| Formula | Symmetry | Case | Theory | Remark | Result |
|---|---|---|---|---|---|
| Ba3O9W2 | R-3c | Cs at the Ba position (Cs_{Ba}), 1 in 6 | PBEsol+SOC | - | total spin moment per cell 0.999 μB; highest spin moment of any atom 0.528 μB; max. abs. orbital moment on a single atom 0.011 μB |
| O2SnV(11-20) slab | R-3m | 7.6 Å film | DFT-r2SCAN | - | total magnetic moment per atom 0.38 Bohr magnetons per atom |
| MgF2 | Pbcn | Ag substituting for Mg, 1 in 8 | DFT-HSE06 | - | ΔE_sub 8.20 eV |
| AgCaGeNi | P4/nmm | Si at the Ge position (Si_{Ge}), 1 in 8 | DFT-PBEsol | - | density of electronic states g(E) within roughly 0.4 eV on either side of the Fermi level 0.591 states/eV per atom |
| rhombohedral perovskite AlBiO3 | - | Sb at the Bi position (Sb_{Bi}), 12.5% Sb | DFT-HSE06 | - | calculated largest spacing between adjacent energy levels near the Fermi level 3.925 eV; calculated highest occupied to lowest unoccupied eigenvalue gap 3.925 eV |
| BaInRh2 | - | slab model of the (10-10) surface, about 12 Å thick (on the ordered crystal's own axes), with Co for the outermost Rh | HSE12 | - | total magnetic moment per atom 0.46 Bohr magnetons per atom |
| Au3InSb2 | Cmcm | - | PET-OMat-S (machine-learned potential) | - | elastic-constant Debye temperature TD 128.7 K |
| Ag2Gd(0 0 1) slab | I4/mmm | 13.9 Å film | DFT-PBEsol | - | density of electronic states g(E) within roughly 0.2 eV on either side of the Fermi level 1.054 states/eV per atom; spin polarization P close to the Fermi level -34.41 %; highest spin moment of any atom 7.065 μB |
| ordered SnS1.6Se0.4 | P-3m1 | Br at the S position (Br_{S}) (site 3 of 4), 1 in 24 | rVV10 | doubtful | ΔE_sub -0.21 eV |
| La2Au3Cu | Pmm2 | neutral La-on-Au antisite (next to 3 Au), 24-atom cell, from the pure elements | DFT-PBEsol | - | energy of formation 1.57 eV |
| CTi2Tl MAX phase | - | B at the C position (B_{C}), 1 in 8 | DFT-HSE06 | - | density of electronic states g(E) within roughly 0.4 eV on either side of the Fermi level 0.268 states/eV per atom |
| NiPt2Si4 | R-3m | neutral Si monovacancy (V_{Si}) (9-fold site), 28-atom cell, from the pure elements | rev-vdW-DF2 | doubtful: it includes the strain energy of another functional's geometry | energy of formation 1.73 eV |
| La9AlSn2 | P4/mmm | Bi substituting for Sn, 1 in 4 | DFT-HSE06 | - | density of electronic states g(E) within roughly 0.4 eV on either side of the Fermi level 1.004 states/eV per atom |
| FeNi4Pt4 | I4/mmm | - | DFT-PBEsol | without LO-TO splitting | highest Γ-point phonon frequency 269 cm^-1 |
| Ni6SiV | P4/mmm | - | PET-OMat-S (machine-learned potential) | - | elastic stiffness constant C44 126.2 GPa; ν (Hill average) 0.304 |
| InScZn | P31m | Ag at the Zn position (Ag_{Zn}) (next to 3 In and 6 Sc), 1 in 9 | DFT (LDA) | doubtful: it includes the strain energy of another functional's geometry | ΔE_sub -0.04 eV |
| AuInN2Ti4 | P-6m2 | neutral Ti-on-Au antisite defect (Ti_{Au}), 32-atom cell | DFT-r2SCAN | - | density of electronic states g(E) within roughly 0.4 eV on either side of the Fermi level 0.593 states/eV per atom |
| BaRu2Ge2 | Fddd | (010) surface, 7.9 Å film | DFT-HSE06 | - | calculated bandgap energy 0.00 eV |
| HfMoV8W2 | P3m1 | - | DFT-r2SCAN | - | volume 14.6 Å^3/atom |
| Cu5Pd6Ta(0 1 0) slab | Cmmm | 5.9 Å film | PET-OMAD-S (machine-learned potential) | - | surface energy σ 1.68 J/m2 |
| Ir3Y(1 0 0) slab | C2/m | 12.9 Å film | r2SCAN+rVV10 | - | density of electronic states g(E) within roughly 0.2 eV on either side of the Fermi level 0.879 states/eV per atom |
| CoFe2Mn2 | I4/mmm | Re at the Mn position (Re_{Mn}), 1 in 10 | DFT-PBEsol | - | ΔE_sub -0.01 eV |
| Co3Si | Pm-3m | - | DFT-PBEsol | - | density of electronic states g(E) within roughly 0.4 eV on either side of the Fermi level 1.455 states/eV per atom; spin polarization P close to the Fermi level -26.38 %; highest spin moment of any atom 0.389 μB |
| CMgO3 | P321 | neutral Mg monovacancy (V_{Mg}) (site 1 of 2), 45-atom cell, from the pure elements | DFT-r2SCAN | - | energy of formation 9.65 eV |
| AlIn6Sb7 | Imm2 | neutral Al interstitial (Al_{i}), 28-atom cell | DFT-HSE06 | - | calculated highest occupied to lowest unoccupied eigenvalue gap 0.000 eV |
| CoLa2MgO6 | R-3 | Ir at the Co position (Ir_{Co}), 1 in 4 | r2SCAN+rVV10 | - | calculated largest spacing between adjacent energy levels near the Fermi level 1.202 eV; calculated highest occupied to lowest unoccupied eigenvalue gap 0.000 eV |
| Mg2Si | Pnma | As substituting for Si, 1 in 16 | DFT-PBEsol | - | ΔE_sub -1.22 eV |
| C4TaV5 | - | slab model of the (100) surface, about 12 Å thick (on the ordered crystal's own axes), with W for the outermost V | DFT-PBEsol | - | work function 4.49 eV |
| CaO3Sn2 | Pnma | free-standing 2D crystal, 1 layer | TPSS | - | ionization energy 4.90 eV |
| RbYIn2Cl6 | R3 | neutral In vacancy (site 1 of 2), 30-atom cell | DFT-r2SCAN | - | total spin moment per cell 1 μB; highest spin moment of any atom 0.209 μB |
| GaNTi2 MAX phase | - | In at the Ti position (In_{Ti}), 25% In | DFT-HSE06 | - | density of electronic states g(E) within roughly 0.4 eV on either side of the Fermi level 0.321 states/eV per atom |
| Sc2RuIr | - | (110) film, about 9 Å thick, with Co for the outermost Ir | DFT-PBEsol | - | work function 4.02 eV |